1. Dy3Ni6Al2 in No. 229: r2SCAN meta-GGA calculated density 8.57 g/cm3, energy relative to competing phases -20 meV/atom, total DOS at the Fermi energy 0.56 per eV per atom
2. BaB2O4 in No. 97: r2SCAN meta-GGA calculated density 3.27 g/cm3, cohesive energy per atom 6.31 eV atom⁻¹; vs experiment: BaB2O4 (β, R3c): density = 3.849 g/cm³
3. KAc4AsTe4 in No. 166: r2SCAN meta-GGA calculated density 6.67 g/cm3, energy relative to competing phases 12 meV/atom, cohesive energy per atom 4.48 eV atom⁻¹, total DOS at the Fermi energy 0.33 per eV per atom
4. ScCl3 in No. 148: optB86b-vdW calculated density 2.47 g/cm3; vs experiment: density = 2.4 g/cm³ (298 K)
5. half-Heusler NbRuSb: r2SCAN meta-GGA calculated density 8.96 g/cm3, energy relative to competing phases -218 meV/atom, cohesive energy per atom 5.62 eV atom⁻¹
6. NaLaTe2 in No. 141: r²SCAN+rVV10 calculated density 5.07 g/cm3, cohesive energy per atom 4.21 eV atom⁻¹
7. BeGaAlTe4 in No. 82: r²SCAN+rVV10 calculated density 5.13 g/cm3, energy relative to competing phases 0 meV/atom
8. Li2SeO3 in No. 12: optB86b-vdW calculated density 2.84 g/cm3, energy relative to competing phases 13 meV/atom
9. Sr2FeO4 in I4/mmm: r2SCAN meta-GGA calculated density 5.37 g/cm3, energy relative to competing phases -22 meV/atom, cohesive energy per atom 5.33 eV atom⁻¹, total DOS at the Fermi energy 0.11 per eV per atom
10. Zr(HPO3)2 in P-3: r²SCAN+rVV10 calculated density 3.08 g/cm3, energy relative to competing phases -19 meV/atom, cohesive energy per atom 5.50 eV atom⁻¹
11. FeCoAs2 in No. 31: r2SCAN meta-GGA calculated density 8.20 g/cm3, energy relative to competing phases 108 meV/atom, cohesive energy per atom 3.91 eV atom⁻¹, total DOS at the Fermi energy 0.31 per eV per atom
12. Zn(OH)2 in No. 36: r²SCAN+rVV10 calculated density 4.08 g/cm3, energy relative to competing phases 18 meV/atom, cohesive energy per atom 3.70 eV atom⁻¹; vs experiment: Zn(OH)2 (orthorhombic, P212121): density = 3.053 g/cm³ (298 K)
13. TaWMo in No. 42: r²SCAN+rVV10 calculated density 15.67 g/cm3, cohesive energy per atom 7.66 eV atom⁻¹, total DOS at the Fermi energy 0.45 per eV per atom
14. YCoO3 in No. 11: r²SCAN+U calculated density 5.73 g/cm3, energy relative to competing phases -10 meV/atom
15. BaYCu4 in No. 51: r2SCAN meta-GGA calculated density 6.22 g/cm3, energy relative to competing phases 48 meV/atom, cohesive energy per atom 3.74 eV atom⁻¹, total DOS at the Fermi energy 0.57 per eV per atom
16. NdThAl4 in P6/mmm: r2SCAN meta-GGA calculated density 5.66 g/cm3, energy relative to competing phases 18 meV/atom, total DOS at the Fermi energy 0.42 per eV per atom
17. ThNiAl in No. 189: r2SCAN meta-GGA calculated density 9.10 g/cm3, energy relative to competing phases -55 meV/atom, cohesive energy per atom 5.33 eV atom⁻¹, total DOS at the Fermi energy 0.37 per eV per atom
18. ThPt2Ge2 in No. 139: r²SCAN+rVV10 calculated density 13.42 g/cm3, cohesive energy per atom 6.24 eV atom⁻¹, total DOS at the Fermi energy 0.44 per eV per atom
19. ScRuGe in No. 189: r2SCAN meta-GGA calculated density 7.52 g/cm3, energy relative to competing phases -119 meV/atom, total DOS at the Fermi energy 0.28 per eV per atom
20. Na2Pt2O3 in No. 92: r2SCAN meta-GGA calculated density 8.13 g/cm3, energy relative to competing phases 200 meV/atom, cohesive energy per atom 4.09 eV atom⁻¹
21. NiBe4Al in No. 216: BEEF-vdW calculated density 3.67 g/cm3, total DOS at the Fermi energy 0.22 per eV per atom
22. LiAlS2 in P1: r2SCAN meta-GGA calculated density 2.06 g/cm3, energy relative to competing phases 30 meV/atom, cohesive energy per atom 4.21 eV atom⁻¹
23. ThZr3Sb in Cmcm: r²SCAN+rVV10 calculated density 8.00 g/cm3, energy relative to competing phases 58 meV/atom, cohesive energy per atom 5.85 eV atom⁻¹, total DOS at the Fermi energy 0.97 per eV per atom
24. LaOBr in No. 129: r²SCAN+D3 calculated density 6.11 g/cm3, energy relative to competing phases -177 meV/atom; vs experiment: density = 6.11 g/cm³ (PbFCl type, X-ray density from lattice constants, X-ray diffraction)
25. rock-salt CsH in Fm-3m: r2SCAN meta-GGA calculated density 3.43 g/cm3, energy relative to competing phases -63 meV/atom, cohesive energy per atom 1.77 eV atom⁻¹; vs experiment: density = 3.42 g/cm³ (rock salt, direct determination), cohesive energy = 1.79 eV per atom (298 K)
26. BaSrFe2O6 in No. 123: r²SCAN+U calculated density 6.02 g/cm3, energy relative to competing phases 29 meV/atom, total DOS at the Fermi energy 0.13 per eV per atom
27. AcAl2 in P4/nmm: r2SCAN meta-GGA calculated density 5.84 g/cm3, energy relative to competing phases 90 meV/atom, cohesive energy per atom 3.95 eV atom⁻¹, total DOS at the Fermi energy 0.31 per eV per atom
28. hcp Ag: r2SCAN meta-GGA calculated density 10.34 g/cm3, energy relative to competing phases 4 meV/atom, cohesive energy per atom 2.87 eV atom⁻¹, total DOS at the Fermi energy 0.27 per eV per atom; vs experiment: Ag (cubic close-packed, Fm-3m): density = 10.5 g/cm³; Ag (fcc, Fm-3m): cohesive energy = 284.6 kJ/mol
29. CaLa2PtGe2 in Cmcm: r2SCAN meta-GGA calculated density 7.00 g/cm3, energy relative to competing phases 56 meV/atom, cohesive energy per atom 4.88 eV atom⁻¹, total DOS at the Fermi energy 0.44 per eV per atom
30. LiYPtPb in No. 216: r2SCAN meta-GGA calculated density 10.55 g/cm3, cohesive energy per atom 4.38 eV atom⁻¹
31. Ce3Co2Ge2 in No. 71: r2SCAN meta-GGA calculated density 7.72 g/cm3, energy relative to competing phases 92 meV/atom, cohesive energy per atom 4.68 eV atom⁻¹, total DOS at the Fermi energy 0.89 per eV per atom
32. Hf5CuGe3 in No. 193: r2SCAN meta-GGA calculated density 12.07 g/cm3, energy relative to competing phases 69 meV/atom, cohesive energy per atom 5.86 eV atom⁻¹, total DOS at the Fermi energy 0.60 per eV per atom